Calculated properties

Calculations on hcp aluminum in P6_3/mmc with GGA-PBEsol yield a N(E) within ~0.2 eV of EF of 0.427 states/eV per atom and a mean Fermi velocity ⟨vF⟩ of 14.66 10⁵ m/s. Calculations on ordered W0.5Mo0.5STe in P-6m2 with rVV10 yield a Hill shear modulus of 29.44 GPa, a polycrystalline Young's modulus (Hill) of 73.76 GPa, a C11 of 152.0 GPa, a C12 of 54.33 GPa, a C13 of 13.45 GPa and a C33 of 54.45 GPa. Calculations on Sr2ZnMoO6 in Fm-3m (+2% uniaxial strain along [001], other dimensions held) with GGA-PBE yield a strain energy of 2.578 meV/atom and a uniaxial stress σ (positive in tension) of 3.597 GPa. With PBE+D3, we obtain for sodium bismuth sulfide (NaBiS2) in R-3m (at 4.5 GPa) an average high-frequency dielectric constant of 8.622. Calculations on WSSe in P-3m1 (-2.4% uniaxial strain along [1-100]) with GFN1-xTB (tight binding) yield an atomic volume of 17.6 Å³/atom. Calculations on Li4AgCuP2 in R3m with PET-MAD-S 1.6 (machine-learned potential) yield a minimum optical phonon frequency ω_min at the Γ point (imaginary modes negative) of 64.19 cm^-1. Calculations on TiNbS3Se in P3m1 with rev-vdW-DF2 yield a crystal density of 4.424 g cm⁻³, a mean nearest-neighbor separation of 2.477 Å, an a of 3.363 Å, a unit-cell edge length c of 24.22 Å and a ⟨dNN⟩ (Nb site, 6-fold coordination) of 2.511 Å. With revPBE, we obtain for CsCl-type ScAl (-1.2% biaxial strain in the (001) plane) a computed E_gap of 0.00 eV.